First-principles data

a bilayer with PbBi2Te4 on top of GaTe was studied in r2SCAN+rVV10 with HSE06 band edges (remark: this method failed a lab check: barrier for holes), where its VBO (GaTe relative to PbBi2Te4) equals -0.180 eV.